When hafnium-doped 2H-MoS2 (P63/mmc) at a doping level of 7.7×10²⁰ atoms/cm³ (4.17% Mo-site substitution) (non-SOC calculation, bulk layered phase, ordered array of charge-neutral dopants, undoped lattice constants from r2SCAN+rVV10) is calculated with TASK on r2SCAN+rVV10 geometries (remark: not checked against measurements; its carriers just fill a band of the ordered array, and might be free in a random alloy), the shift caused by doping in the lowest of the levels split from the top of the valence band is -0.687 eV, the spectral weight of the lowest VBM-derived level is 11 %, the doping-induced shift of the second-lowest VBM-derived level is 0.133 eV and the spectral weight of the second-lowest VBM-derived level is 87 %.
We ran DFT (r2SCAN) on Ge (Fd-3m) with Zn on 3.12% of the Ge sites (1.4×10²¹ cm⁻³) (periodic array of neutral dopants, at the undoped r2SCAN lattice, no spin-orbit coupling, conduction band edge taken at L) (remark: not checked against measurements) and found that its shift caused by doping in the lowest of the levels split from the top of the valence band is -0.949 eV, its spectral weight of the lowest VBM-derived level is 9 %, its doping-induced shift of the second-lowest VBM-derived level is 0.321 eV and its spectral weight of the second-lowest VBM-derived level is 89 %.
When the F-43m AlP host with cadmium incorporated at 3.12% of the aluminum lattice positions (7.6×10²⁰ cm⁻³) (neutral dopants arranged periodically, fixed undoped r2SCAN cell, without spin-orbit interaction) is calculated with DFT (r2SCAN) (remark: not checked against measurements), the shift caused by doping in the lowest of the levels split from the top of the valence band is -0.354 eV, the spectral weight of the lowest VBM-derived level is 21 %, the doping-induced shift of the second-lowest VBM-derived level is 0.164 eV and the spectral weight of the second-lowest VBM-derived level is 76 %.
We ran TASK on r2SCAN geometries on InGaZnO4 (R3m) doped with tungsten to 7.7×10²⁰ atoms/cm³ (6.25% of the zinc sites) (Ga and Zn each in their own layers, supercell of neutral dopants, lattice constants from undoped r2SCAN, 3m dopant site, SOC not included) (remark: not checked against measurements) and found that its energy shift on doping of the lowest component of the split valence band maximum in the majority-spin channel is -0.088 eV, its spectral weight of the lowest level of the split valence band edge (majority spin) is 77 %, its change in energy with doping of the next-to-lowest level split from the top of the valence band, for majority spin is 4.677 eV and its host VBM character of the second-lowest VBM-derived majority-spin level is 7 %.
When ZnO (P63mc) with Ta on 1.39% of the Zn sites (5.9×10²⁰ cm⁻³) (periodic array of neutral dopants, at the undoped r2SCAN lattice, site symmetry 3m, no spin-orbit coupling) is calculated with DFT (r2SCAN) (remark: not checked against measurements; another form is close in energy, and other methods may prefer it), the shift caused by doping in the lowest of the levels split from the top of the valence band is -0.303 eV, the spectral weight of the lowest VBM-derived level is 15 %, the doping-induced shift of the second-lowest VBM-derived level is 0.039 eV and the spectral weight of the second-lowest VBM-derived level is 73 %.
When BN in the cubic F-43m structure with 3.12% of the N atoms replaced by Ge (2.7×10²¹ cm⁻³) (periodically repeated neutral impurity with 3m point symmetry, at the pure host's r2SCAN lattice constants, SOC not included) is calculated with LAK on r2SCAN geometries (remark: not checked against measurements; another form is close in energy, and other methods may prefer it), the energy shift on doping of the lowest component of the split valence band maximum in the majority-spin channel is -0.477 eV, the spectral weight of the lowest level of the split valence band edge (majority spin) is 22 %, the change in energy with doping of the next-to-lowest level split from the top of the valence band, for majority spin is -0.424 eV, the host VBM character of the second-lowest VBM-derived majority-spin level is 49 %, the ΔE of the third-lowest VBM-derived level on doping, majority spin is 1.607 eV and the percentage spectral weight of the third-lowest split VBM level, majority-spin channel is 10 %.
When MgZnO2:Hf (space group Pmc2₁) with Hf substituting 12.5% of Mg, [Hf_Mg] = 2.6×10²¹ cm⁻³ (ordered-alloy crystal, periodically repeated neutral dopant, fixed undoped r2SCAN cell, mirror-only (m) site, no spin–orbit coupling) is calculated with HSE06 on r2SCAN geometries (remark: not checked against measurements; the host is distorted throughout the cell), the shift caused by doping in the lowest of the levels split from the top of the valence band is -0.441 eV, the spectral weight of the lowest VBM-derived level is 32 %, the doping-induced shift of the second-lowest VBM-derived level is 0.014 eV and the spectral weight of the second-lowest VBM-derived level is 41 %.
We ran HSE06 on r2SCAN geometries on Zn2SnO4 (P4122) with Cl replacing 6.25% of the O atoms, i.e. 3.1×10²¹ Cl atoms per cm³ (periodic array of neutral dopants, site beside 3 Zn and 1 Sn, at the undoped r2SCAN lattice, no spin-orbit coupling) (remark: not checked against measurements) and found that its shift caused by doping in the lowest of the levels split from the top of the valence band is -0.235 eV, its spectral weight of the lowest VBM-derived level is 18 %, its doping-induced shift of the second-lowest VBM-derived level is -0.148 eV, its spectral weight of the second-lowest VBM-derived level is 7 %, its ΔE on doping of the third-lowest level into which the VB edge splits is -0.082 eV and its spectral weight of the third-lowest level into which the valence band edge splits is 28 %.